DFT results

phonons alone in r2SCAN, at 300 K gives K2AgAu in Cmcm, #63 a mean free path of electrons at 300 K in r2SCAN of 16.6 nm.

phonons alone in r2SCAN, at 300 K gives CaZnGe in P63/mmc, #194 a mean free path of electrons at 300 K in r2SCAN of 7.0 nm.

phonons alone in r2SCAN, at 300 K gives LaAg2Zn3 in P6/mmm, #191 a mean free path of electrons at 300 K in r2SCAN of 6.0 nm.

phonons alone in r2SCAN, at 300 K predicts that Sc2BC2 in I4/mmm, #139 has a mean free path of electrons at 300 K in r2SCAN of 8.0 nm.

phonons alone in r2SCAN, at 300 K predicts that Sn2Se3 in P-3m1, #164 has a mean free path of electrons at 300 K in r2SCAN of 4.0 nm.

phonons alone in r2SCAN, at 300 K predicts that NiIrSi in F-43m, #216 has a mean free path of electrons at 300 K in r2SCAN of 21.2 nm.

phonons alone in r2SCAN, at 300 K gives Ti2VC3 in Immm, #71 a mean free path of electrons at 300 K in r2SCAN of 4.6 nm.

phonons alone in r2SCAN, at 300 K predicts that In3Te2 in R-3m has a mean free path of electrons at 300 K in r2SCAN of 7.7 nm.